hexagonal AlNW₂ (P6₃/mmc, no. 194); DFT (PBE); theoretical electronic band gap 0.00 eV
tetragonal MgNbO₆Ta (P4̄2₁m, no. 113); DFT (PBEsol); cell length a 4.726 Å; lattice constant c 9.165 Å
NbAs (I41md), (110) surface, 8.5 Å film; optB88-vdW; E_vac − EF 4.25 eV
(110) tetragonal NbO₄V surface (I4₁md, no. 109), film thickness 9.4 Å; r2SCAN meta-GGA; surface energy 1.12 J m⁻²
trigonal C₄Si₃W (P3m1, no. 156); r²SCAN+SOC; D(E) averaged from about 0.2 eV below to about 0.2 eV above EF 0.213 states/eV per atom
WC-type AsTa, ε_biaxial = +1.5%, strain plane (0001); DFT (PBE); cell length a 3.468 Å; lattice constant c 3.446 Å
B2 ScAg (Pm-3m), (110) surface, 7.2 Å film; PBE+SOC; D(E) averaged from about 0.2 eV below to about 0.2 eV above EF 1.180 states/eV per atom
(110) tetragonal CNTi₂ surface (P4/mmm, no. 123), film thickness 6.4 Å; DFT (PBEsol); surface energy 1.65 J m⁻²